## reaction Ru(acac)(CO)* → Ru(acac)* + CO* on Ru/Si-terminated CsCl-type RuSi(110), acac: acetylacetonate
r2SCAN+rVV10//rev-vdW-DF2 results
remark: this method puts whole depositions too far uphill
reaction energy with each species adsorbed separately: 0.55 eV